Simulation summary

| Crystal | Space group | System | Functional | Remark | ¹¹B isotropic HFCC [MHz] | b(¹¹B) (A∥ = a + 2b) [MHz] |
|---|---|---|---|---|---|---|
| h-BN | P63/mmc | B on N's site next to a vacancy of N, at the measured lattice, charge 0, spin 1/2, about Cs symmetry, nucleus: B with 2 N at 1.39 to 1.40 Å, 2.71 Å from the atom with the most spin | HSE06 hybrid DFT | in a test radical the isotropic part was over 25% off the all-electron value | -7.24 | 0.61 |